1. pyrochlore yttrium pyrogermanate (Fd-3m), (110) face: DFT (PBEsol) valence band maximum below the vacuum level 5.84 eV
2. Pb2AcBr2F5 (C2/m), (010) face: DFT (r2SCAN) valence band maximum below the vacuum level 7.46 eV